Computed values

DFT-r2SCAN run on orthorhombic As2O5 finished: ΔHf = -1.19 eV per atom; vs expt.: formation enthalpy = -924.9 kJ/mol (orthorhombic, 298.15 K)
HSE06+D3 run on Mg4ZnO5 (space group I4/m) finished: ΔHf = -2.66 eV per atom